Calculated properties

When RbFe(SeO4)2 in C2/m is calculated with r2SCAN, the density is 3.43 g/cm³, the energy above competing phases is 34 meV/atom and the cohesive energy is 3.88 eV/atom.
When Cs₂CoVCl₆ in P3̄m1 is calculated with r2SCAN+U+rVV10, the density is 3.70 g/cm³ and the energy above competing phases is -10 meV/atom.
We ran r2SCAN+rVV10 on YSc(OH)6 in R-3 and found that its density is 2.99 g/cm³, its energy above competing phases is 20 meV/atom and its cohesive energy is 4.94 eV/atom.
We ran r2SCAN on Sr₂SCl₂ in P6₃mc and found that its density is 3.05 g/cm³, its energy above competing phases is 50 meV/atom and its cohesive energy is 4.48 eV/atom.